Simulation summary

| Formula | Functional | Remark | Adatom binding energy relative to the free atom (negative = bound) [eV] |
|---|---|---|---|
| a single Nb adatom on Cu(100) | r2SCAN+rVV10 | this method missed its lab check on metal adatoms | -3.722 |
| single nitrogen adatom supported on monolayer SnS2 in the 1T phase | HSE06+D3(BJ)//r2SCAN+rVV10 | not checked against measurements; the adatom is metastable, as it's lower once it enters or rearranges the surface | -2.017 |
| a single Ta adatom on Mo(100) | RPBE | the same calculation in r2SCAN+rVV10 missed its lab check on metal adatoms | -7.374 |
| single ruthenium adatom supported on monolayer PtSe2 in the 1T phase | rev-vdW-DF2 | the same calculation in r2SCAN+rVV10 missed its lab check on metal adatoms | -3.500 |